Computed values

compound	symmetry	case	functional	E(first peak) − E(first inflection) [eV]
O3-type sodium ferrite	-	-	r2SCAN	0.7
trirutile-type nickel antimonate	-	-	r2SCAN	0.6
CuPO3F (copper monofluorophosphate)	P-1, no. 2	-	r2SCAN	0.6
Li2TaN2F	Pmmn, no. 59	-	r2SCAN	0.8
zinc aluminate spinel	Fd-3m, no. 227	element: O, hole: whole	r2SCAN	5.0
MnSn(PO4)2	P21/m	-	r2SCAN	1.1
La2SBr2	R-3m, no. 166	-	r2SCAN	1.8
gamma-nickel orthosilicate	-	-	r2SCAN	0.4
CuMnVO4	Cmcm, no. 63	-	r2SCAN	0.6
Pr2NCl	P63/mmc, no. 194	-	r2SCAN	0.5